First-principles data

spinel GeMg2O4, bands: hse06, direction: fastest, kelvin: 300, field: 100, length: 50; ensemble Monte Carlo (on r2SCAN's valleys corrected by HSE06); maximum electron drift velocity 2.37 10⁷ cm/s; field strength at which the electron drift velocity rises to 90% of its maximum 530 kV/cm; threshold field E_th for peak electron velocity 780 kV/cm; percentage fall in electron velocity from its maximum on doubling the field 23 %; drift velocity of electrons in an electric field of 100 kV/cm 1.18 10⁷ cm/s; average energy per electron in an electric field of 100 kV/cm 0.056 eV
As2Be5Se3Zn (Imm2, No. 44); ensemble Monte Carlo (on r2SCAN's valleys corrected by HSE06) (remark: with couplings borrowed from higher states, still rising where the simulation ends); maximum electron drift velocity 0.57 10⁷ cm/s
GaHgLiTe3 (C2221, No. 20), bands: hse06, direction: fastest, kelvin: 300, field: 100, length: 50; ensemble Monte Carlo (on r2SCAN's valleys corrected by HSE06); maximum electron drift velocity 0.98 10⁷ cm/s; field strength at which the electron drift velocity rises to 90% of its maximum 14 kV/cm; threshold field E_th for peak electron velocity 19 kV/cm; percentage fall in electron velocity from its maximum on doubling the field 30 %; drift velocity of electrons in an electric field of 100 kV/cm 0.47 10⁷ cm/s; average energy per electron in an electric field of 100 kV/cm 0.507 eV
ordered InAs0.25P0.75 (P63mc, No. 186), bands: hse06, direction: fastest, kelvin: 300, field: 100, length: 50; ensemble Monte Carlo (on r2SCAN's valleys corrected by HSE06); maximum electron drift velocity 2.60 10⁷ cm/s; field strength at which the electron drift velocity rises to 90% of its maximum 6.5 kV/cm; threshold field E_th for peak electron velocity 8.8 kV/cm; percentage fall in electron velocity from its maximum on doubling the field 34 %; drift velocity of electrons in an electric field of 100 kV/cm 0.69 10⁷ cm/s; average energy per electron in an electric field of 100 kV/cm 0.911 eV
ordered In0.75Ga0.25S (R3m, No. 160), bands: hse06, direction: fastest, kelvin: 300, field: 100, length: 50; ensemble Monte Carlo (on r2SCAN's valleys corrected by HSE06); maximum electron drift velocity 1.03 10⁷ cm/s; field strength at which the electron drift velocity rises to 90% of its maximum 32 kV/cm; percentage fall in electron velocity from its maximum on doubling the field 8 %; drift velocity of electrons in an electric field of 100 kV/cm 0.96 10⁷ cm/s; average energy per electron in an electric field of 100 kV/cm 0.254 eV; electron v_avg from x = 0 to 50 nm under an applied field of 100 kV/cm 1.38 10⁷ cm/s
CdO6Sn2Sr (P-1, No. 2), bands: hse06, direction: fastest, kelvin: 300, field: 300, length: 50; ensemble Monte Carlo (on r2SCAN's valleys corrected by HSE06); maximum electron drift velocity 2.28 10⁷ cm/s; field strength at which the electron drift velocity rises to 90% of its maximum 310 kV/cm; drift velocity of electrons in an electric field of 300 kV/cm 2.02 10⁷ cm/s; average energy per electron in an electric field of 300 kV/cm 0.224 eV; electron v_avg from x = 0 to 50 nm under an applied field of 300 kV/cm 1.90 10⁷ cm/s; MC-simulated electron mobility μ_n along the applied field 160 cm2/V·s
PtS2 (P-3m1, No. 164), bands: hse06, direction: fastest, kelvin: 300, field: 100, length: 50; ensemble Monte Carlo (on r2SCAN's valleys corrected by HSE06) (remark: with couplings borrowed from higher states); maximum electron drift velocity 0.60 10⁷ cm/s; field strength at which the electron drift velocity rises to 90% of its maximum 67 kV/cm; percentage fall in electron velocity from its maximum on doubling the field 4 %; drift velocity of electrons in an electric field of 100 kV/cm 0.59 10⁷ cm/s; average energy per electron in an electric field of 100 kV/cm 0.095 eV; electron v_avg from x = 0 to 50 nm under an applied field of 100 kV/cm 0.61 10⁷ cm/s
KYCd2Te4 (P-3m1), bands: hse06, direction: fastest, kelvin: 300, field: 100, length: 50; ensemble Monte Carlo (on r2SCAN's valleys corrected by HSE06); maximum electron drift velocity 0.60 10⁷ cm/s; field strength at which the electron drift velocity rises to 90% of its maximum 88 kV/cm; drift velocity of electrons in an electric field of 100 kV/cm 0.58 10⁷ cm/s; average energy per electron in an electric field of 100 kV/cm 0.148 eV; electron v_avg from x = 0 to 50 nm under an applied field of 100 kV/cm 0.59 10⁷ cm/s; MC-simulated electron mobility μ_n along the applied field 72 cm2/V·s
AgInSe4Sn (I-4, No. 82), bands: hse06, direction: fastest, kelvin: 300, field: 100, length: 50; ensemble Monte Carlo (on r2SCAN's valleys corrected by HSE06); maximum electron drift velocity 1.38 10⁷ cm/s; field strength at which the electron drift velocity rises to 90% of its maximum 15 kV/cm; threshold field E_th for peak electron velocity 20 kV/cm; percentage fall in electron velocity from its maximum on doubling the field 32 %; drift velocity of electrons in an electric field of 100 kV/cm 0.54 10⁷ cm/s; average energy per electron in an electric field of 100 kV/cm 0.704 eV
GeLi2S3 (Imm2, No. 44), bands: hse06, direction: fastest, kelvin: 300, field: 100, length: 50, deformation: 0.5; ensemble Monte Carlo (on r2SCAN's valleys corrected by HSE06, with an input set by hand) (remark: with an input chosen by hand, with couplings borrowed from higher states, still rising where the simulation ends); maximum electron drift velocity 1.65 10⁷ cm/s
InPRb (C2/m, No. 12); ensemble Monte Carlo (on r2SCAN's valleys corrected by HSE06) (remark: with couplings borrowed from higher states, with the atoms held under strain, still rising where the simulation ends); maximum electron drift velocity 1.13 10⁷ cm/s
CdGeLi3P3 (Cc, No. 9), bands: hse06, direction: fastest, kelvin: 300, field: 100, length: 50; ensemble Monte Carlo (on r2SCAN's valleys corrected by HSE06) (remark: with couplings borrowed from higher states); maximum electron drift velocity 0.90 10⁷ cm/s; field strength at which the electron drift velocity rises to 90% of its maximum 84 kV/cm; percentage fall in electron velocity from its maximum on doubling the field 9 %; drift velocity of electrons in an electric field of 100 kV/cm 0.85 10⁷ cm/s; average energy per electron in an electric field of 100 kV/cm 0.086 eV; electron v_avg from x = 0 to 50 nm under an applied field of 100 kV/cm 0.84 10⁷ cm/s